DFT results

* orthorhombic MgGeN2 (space group Pna2_1), temperature: 500: DFT-HSE06 lattice thermal conductivity (LTC) along the highest-LTC direction, HSE06-BTE, 500 K 37.09 W/(m·K), mean phonon thermal conductivity κ_ph at 500 K for isotopically pure material (Boltzmann transport, HSE06) 37.55 W/(m·K), τ_4ph⁻¹/τ_tot⁻¹ for heat-carrying phonons at T = 500 K (HSE06, Boltzmann equation) 3.7 %, Λ at κ_cum/κ_L = 0.5 (HSE06 phonon BTE, 500 K) 125.0 nm, lattice thermal conductivity along the a axis at 500 K from the Boltzmann transport equation with HSE06 34.07 W/(m·K), lattice thermal conductivity κ_b at 500 K from HSE06 BTE calculations 35.58 W/(m·K)